Relaxed structures from a DFT study of the step Cl* + H* → HCl(g) (at neighbouring atoms of two dimers in one row (Si-Cl and C-H)) on otherwise clean Si(001)-2×1

They can include metastable forms, forms that only their symmetry keeps from distorting, and reference structures, such as a clean host or a free molecule. Many lattices were held, and may come from another functional. Learned potentials proposed many of the starting structures, and made any amorphous part.

A slab (1 C, 1 Cl, 33 H and 111 Si atoms), relaxed in r2SCAN+rVV10 with the first 64 atoms held:
146
Lattice="15.3748 0 0 0 15.3748 0 0 0 21" pbc="T T F"
H 1.922 0.789 4.75
H 5.766 0.789 4.75
H 9.609 0.789 4.75
H 13.453 0.789 4.75
H 1.922 3.055 4.75
H 5.766 3.055 4.75
H 9.609 3.055 4.75
H 13.453 3.055 4.75
H 1.922 4.633 4.75
H 5.766 4.633 4.75
H 9.609 4.633 4.75
H 13.453 4.633 4.75
H 1.922 6.899 4.75
H 5.766 6.899 4.75
H 9.609 6.899 4.75
H 13.453 6.899 4.75
H 1.922 8.476 4.75
H 5.766 8.476 4.75
H 9.609 8.476 4.75
H 13.453 8.476 4.75
H 1.922 10.742 4.75
H 5.766 10.742 4.75
H 9.609 10.742 4.75
H 13.453 10.742 4.75
H 1.922 12.32 4.75
H 5.766 12.32 4.75
H 9.609 12.32 4.75
H 13.453 12.32 4.75
H 1.922 14.586 4.75
H 5.766 14.586 4.75
H 9.609 14.586 4.75
H 13.453 14.586 4.75
Si 1.922 1.922 5.718
Si 5.766 1.922 5.718
Si 9.609 1.922 5.718
Si 13.453 1.922 5.718
Si 1.922 5.766 5.718
Si 5.766 5.766 5.718
Si 9.609 5.766 5.718
Si 13.453 5.766 5.718
Si 1.922 9.609 5.718
Si 5.766 9.609 5.718
Si 9.609 9.609 5.718
Si 13.453 9.609 5.718
Si 1.922 13.453 5.718
Si 5.766 13.453 5.718
Si 9.609 13.453 5.718
Si 13.453 13.453 5.718
Si 0 1.922 7.077
Si 3.844 1.922 7.077
Si 7.687 1.922 7.077
Si 11.531 1.922 7.077
Si 0 5.766 7.077
Si 3.844 5.766 7.077
Si 7.687 5.766 7.077
Si 11.531 5.766 7.077
Si 0 9.609 7.077
Si 3.844 9.609 7.077
Si 7.687 9.609 7.077
Si 11.531 9.609 7.077
Si 0 13.453 7.077
Si 3.844 13.453 7.077
Si 7.687 13.453 7.077
Si 11.531 13.453 7.077
Si 7.618 -0.001 8.425
Si 11.55 0.002 8.429
Si 15.319 -0.001 8.428
Si 3.904 3.842 8.433
Si 7.672 3.842 8.44
Si 11.572 3.844 8.45
Si 15.345 3.844 8.444
Si 3.879 7.694 8.447
Si 7.643 7.696 8.441
Si 11.57 7.689 8.43
Si 15.321 7.689 8.434
Si 3.888 11.531 8.415
Si 7.647 11.531 8.411
Si 11.601 11.527 8.414
Si 15.357 11.527 8.436
Si 3.875 15.368 8.444
Si 9.629 11.528 9.624
Si 1.898 -0.001 9.687
Si 9.575 0.037 9.669
Si 1.947 3.845 9.69
Si 9.62 3.861 9.732
Si 1.901 7.687 9.692
Si 9.614 7.682 9.686
Si 1.949 11.528 9.693
Si 13.43 0.002 9.88
Si 5.794 3.84 9.892
Si 13.462 3.853 9.91
Si 5.767 7.707 9.916
Si 13.439 7.68 9.899
Si 5.764 11.529 9.857
Si 13.472 11.509 9.886
Si 5.757 15.35 9.916
Si 9.572 13.458 10.905
Si 1.919 1.921 11.011
Si 1.922 5.765 11.021
Si 9.638 5.791 11.044
Si 1.927 9.607 11.022
Si 9.62 9.633 10.967
Si 1.929 13.453 11.014
Si 9.58 1.923 11.053
Si 5.765 1.909 11.305
Si 13.451 1.911 11.303
Si 5.77 5.768 11.296
Si 13.423 5.773 11.332
Si 13.443 9.606 11.316
Si 5.79 9.66 11.313
Si 5.797 13.398 11.314
Si 13.484 13.438 11.263
Si 11.414 13.417 12.432
Si 0.109 1.809 12.55
Si 3.733 2.024 12.545
Si 3.743 5.658 12.548
Si 0.1 5.874 12.55
Si 7.799 5.881 12.533
Si 7.872 9.827 12.498
Si 7.89 13.253 12.499
Si 7.77 1.743 12.589
Si 11.42 1.985 12.561
Si 11.388 5.817 12.59
Si 11.409 9.425 12.583
Si 0.107 9.49 12.557
Si 3.748 9.722 12.555
Si 3.749 13.335 12.55
Si 0.115 13.555 12.551
Si 10.376 11.434 13.078
Si 0.985 3.845 13.28
Si 8.651 3.816 13.311
Si 2.871 7.689 13.288
Si 0.985 11.52 13.286
C 8.455 11.531 13.288
Si 2.86 15.365 13.279
Si 10.454 15.352 13.28
Si 8.505 7.852 13.731
Si 10.868 3.87 13.858
Si 8.255 15.175 13.928
Si 3.211 3.841 14
Si 0.643 7.68 14.012
Si 10.9 7.658 14.032
Si 3.205 11.53 14.01
Si 0.633 15.37 14.01
H 8.208 11.537 14.36
Cl 7.521 7.867 15.576

A slab (1 C, 1 Cl, 33 H and 111 Si atoms), relaxed in rev-vdW-DF2 with the first 64 atoms held:
146
Lattice="15.3748 0 0 0 15.3748 0 0 0 21" pbc="T T F"
H 1.922 0.789 4.75
H 5.766 0.789 4.75
H 9.609 0.789 4.75
H 13.453 0.789 4.75
H 1.922 3.055 4.75
H 5.766 3.055 4.75
H 9.609 3.055 4.75
H 13.453 3.055 4.75
H 1.922 4.633 4.75
H 5.766 4.633 4.75
H 9.609 4.633 4.75
H 13.453 4.633 4.75
H 1.922 6.899 4.75
H 5.766 6.899 4.75
H 9.609 6.899 4.75
H 13.453 6.899 4.75
H 1.922 8.476 4.75
H 5.766 8.476 4.75
H 9.609 8.476 4.75
H 13.453 8.476 4.75
H 1.922 10.742 4.75
H 5.766 10.742 4.75
H 9.609 10.742 4.75
H 13.453 10.742 4.75
H 1.922 12.32 4.75
H 5.766 12.32 4.75
H 9.609 12.32 4.75
H 13.453 12.32 4.75
H 1.922 14.586 4.75
H 5.766 14.586 4.75
H 9.609 14.586 4.75
H 13.453 14.586 4.75
Si 1.922 1.922 5.718
Si 5.766 1.922 5.718
Si 9.609 1.922 5.718
Si 13.453 1.922 5.718
Si 1.922 5.766 5.718
Si 5.766 5.766 5.718
Si 9.609 5.766 5.718
Si 13.453 5.766 5.718
Si 1.922 9.609 5.718
Si 5.766 9.609 5.718
Si 9.609 9.609 5.718
Si 13.453 9.609 5.718
Si 1.922 13.453 5.718
Si 5.766 13.453 5.718
Si 9.609 13.453 5.718
Si 13.453 13.453 5.718
Si 0 1.922 7.077
Si 3.844 1.922 7.077
Si 7.687 1.922 7.077
Si 11.531 1.922 7.077
Si 0 5.766 7.077
Si 3.844 5.766 7.077
Si 7.687 5.766 7.077
Si 11.531 5.766 7.077
Si 0 9.609 7.077
Si 3.844 9.609 7.077
Si 7.687 9.609 7.077
Si 11.531 9.609 7.077
Si 0 13.453 7.077
Si 3.844 13.453 7.077
Si 7.687 13.453 7.077
Si 11.531 13.453 7.077
Si 7.616 -0.001 8.437
Si 11.55 0.002 8.44
Si 15.321 0 8.44
Si 3.904 3.842 8.445
Si 11.57 7.688 8.44
Si 15.32 7.688 8.446
Si 3.887 11.531 8.427
Si 7.649 11.531 8.424
Si 11.602 11.528 8.425
Si 15.357 11.527 8.447
Si 7.673 3.842 8.451
Si 11.573 3.844 8.461
Si 15.344 3.844 8.454
Si 3.878 7.694 8.458
Si 7.639 7.695 8.45
Si 3.876 15.368 8.455
Si 9.632 11.529 9.649
Si 9.575 0.041 9.692
Si 1.945 3.846 9.713
Si 1.902 7.686 9.716
Si 9.611 7.674 9.704
Si 1.947 11.528 9.718
Si 1.9 15.373 9.712
Si 9.62 3.861 9.756
Si 13.429 0.005 9.897
Si 5.795 3.839 9.909
Si 13.462 3.854 9.929
Si 5.766 7.708 9.934
Si 13.437 7.68 9.918
Si 5.765 11.531 9.875
Si 13.472 11.509 9.904
Si 5.756 15.349 9.937
Si 9.569 13.461 10.94
Si 1.918 1.921 11.046
Si 9.617 9.627 10.994
Si 9.582 1.924 11.089
Si 1.921 5.764 11.056
Si 9.639 5.789 11.08
Si 1.926 9.607 11.058
Si 1.93 13.453 11.051
Si 5.766 1.911 11.331
Si 13.451 1.912 11.329
Si 5.768 5.767 11.318
Si 13.44 9.606 11.342
Si 5.787 9.661 11.339
Si 5.799 13.398 11.343
Si 13.488 13.44 11.285
Si 13.418 5.773 11.36
Si 7.867 9.828 12.534
Si 7.886 13.263 12.545
Si 11.421 13.428 12.473
Si 7.764 1.731 12.633
Si 0.103 1.801 12.592
Si 3.738 2.036 12.586
Si 11.426 2.003 12.607
Si 3.748 5.647 12.589
Si 11.388 5.818 12.637
Si 0.093 5.883 12.59
Si 7.792 5.882 12.573
Si 11.405 9.408 12.615
Si 0.1 9.481 12.599
Si 3.752 9.732 12.599
Si 3.755 13.325 12.594
Si 0.111 13.565 12.594
Si 10.383 11.438 13.134
Si 0.986 3.846 13.323
Si 2.872 7.687 13.331
Si 0.984 11.52 13.33
C 8.449 11.534 13.333
Si 2.863 15.367 13.321
Si 10.445 15.366 13.331
Si 8.666 3.812 13.352
Si 8.512 7.854 13.774
Si 10.898 3.877 13.961
Si 8.228 15.172 14.028
Si 3.229 3.841 14.09
Si 0.626 7.679 14.097
Si 10.92 7.654 14.121
Si 3.221 11.53 14.099
Si 0.62 15.371 14.095
H 8.197 11.535 14.414
Cl 7.495 7.879 15.627

A slab (1 C, 1 Cl, 33 H and 111 Si atoms), relaxed in PBEsol with the first 64 atoms held:
146
Lattice="15.3748 0 0 0 15.3748 0 0 0 21" pbc="T T F"
H 1.922 0.789 4.75
H 5.766 0.789 4.75
H 9.609 0.789 4.75
H 13.453 0.789 4.75
H 1.922 3.055 4.75
H 5.766 3.055 4.75
H 9.609 3.055 4.75
H 13.453 3.055 4.75
H 1.922 4.633 4.75
H 5.766 4.633 4.75
H 9.609 4.633 4.75
H 13.453 4.633 4.75
H 1.922 6.899 4.75
H 5.766 6.899 4.75
H 9.609 6.899 4.75
H 13.453 6.899 4.75
H 1.922 8.476 4.75
H 5.766 8.476 4.75
H 9.609 8.476 4.75
H 13.453 8.476 4.75
H 1.922 10.742 4.75
H 5.766 10.742 4.75
H 9.609 10.742 4.75
H 13.453 10.742 4.75
H 1.922 12.32 4.75
H 5.766 12.32 4.75
H 9.609 12.32 4.75
H 13.453 12.32 4.75
H 1.922 14.586 4.75
H 5.766 14.586 4.75
H 9.609 14.586 4.75
H 13.453 14.586 4.75
Si 1.922 1.922 5.718
Si 5.766 1.922 5.718
Si 9.609 1.922 5.718
Si 13.453 1.922 5.718
Si 1.922 5.766 5.718
Si 5.766 5.766 5.718
Si 9.609 5.766 5.718
Si 13.453 5.766 5.718
Si 1.922 9.609 5.718
Si 5.766 9.609 5.718
Si 9.609 9.609 5.718
Si 13.453 9.609 5.718
Si 1.922 13.453 5.718
Si 5.766 13.453 5.718
Si 9.609 13.453 5.718
Si 13.453 13.453 5.718
Si 0 1.922 7.077
Si 3.844 1.922 7.077
Si 7.687 1.922 7.077
Si 11.531 1.922 7.077
Si 0 5.766 7.077
Si 3.844 5.766 7.077
Si 7.687 5.766 7.077
Si 11.531 5.766 7.077
Si 0 9.609 7.077
Si 3.844 9.609 7.077
Si 7.687 9.609 7.077
Si 11.531 9.609 7.077
Si 0 13.453 7.077
Si 3.844 13.453 7.077
Si 7.687 13.453 7.077
Si 11.531 13.453 7.077
Si 7.61 -0.001 8.424
Si 11.548 0.002 8.427
Si 15.317 0 8.426
Si 3.911 3.842 8.432
Si 7.675 3.842 8.439
Si 15.344 3.845 8.443
Si 3.881 7.695 8.446
Si 7.636 7.694 8.438
Si 11.572 7.688 8.427
Si 15.317 7.688 8.433
Si 3.892 11.531 8.415
Si 7.648 11.531 8.411
Si 11.606 11.527 8.415
Si 15.358 11.527 8.435
Si 3.877 15.368 8.443
Si 11.575 3.845 8.451
Si 9.63 11.53 9.628
Si 9.57 0.043 9.668
Si 1.949 3.846 9.686
Si 9.622 3.865 9.737
Si 1.901 7.687 9.689
Si 9.611 7.676 9.678
Si 1.951 11.528 9.693
Si 1.898 15.373 9.686
Si 13.428 0.002 9.875
Si 5.8 3.84 9.89
Si 13.465 3.854 9.909
Si 5.765 7.708 9.916
Si 13.437 7.681 9.897
Si 5.767 11.529 9.857
Si 13.476 11.507 9.885
Si 5.753 15.348 9.917
Si 9.579 13.466 10.908
Si 1.92 1.921 11.011
Si 1.922 5.765 11.02
Si 1.926 9.607 11.024
Si 9.623 9.623 10.962
Si 1.93 13.454 11.017
Si 9.579 1.928 11.058
Si 9.634 5.794 11.055
Si 5.764 1.91 11.297
Si 13.456 1.909 11.294
Si 5.768 5.768 11.289
Si 13.421 5.774 11.327
Si 13.439 9.603 11.311
Si 5.792 9.66 11.311
Si 5.802 13.397 11.313
Si 13.494 13.439 11.251
Si 11.43 13.418 12.429
Si 0.107 1.791 12.547
Si 3.736 2.043 12.541
Si 3.745 5.64 12.543
Si 0.097 5.891 12.542
Si 7.789 5.894 12.535
Si 7.873 9.831 12.497
Si 3.755 13.317 12.547
Si 7.893 13.257 12.5
Si 7.762 1.719 12.584
Si 11.429 2.002 12.552
Si 11.392 5.822 12.591
Si 11.406 9.397 12.574
Si 0.102 9.471 12.553
Si 3.751 9.74 12.551
Si 0.115 13.572 12.55
Si 10.367 11.425 13.011
Si 0.998 3.846 13.227
Si 8.662 3.809 13.236
Si 2.86 7.688 13.238
Si 0.996 11.518 13.236
Si 2.852 15.365 13.228
Si 10.43 15.362 13.221
C 8.457 11.534 13.274
Si 8.528 7.859 13.727
Si 10.867 3.876 13.861
Si 8.247 15.169 13.95
Si 3.208 3.842 14.024
Si 0.647 7.677 14.032
Si 3.201 11.53 14.033
Si 0.641 15.37 14.033
Si 10.911 7.649 14.058
H 8.239 11.537 14.363
Cl 7.567 7.878 15.592
